Simulation summary

crystal; space group; system; method; C_Q(¹¹B) [MHz]; atomic spin population (Voronoi partitioning) [electrons]
h-BN; #194; nitrogen-on-boron antisite neighboring carbon incorporated on the boron sublattice, at the measured lattice, charge 0, spin 1/2, about C1 symmetry, nucleus: B with 3 N at 1.46 to 1.48 Å, 2.5 Å from the atom with the most spin; r2SCAN on HSE06 geometries; 3.26; 0.051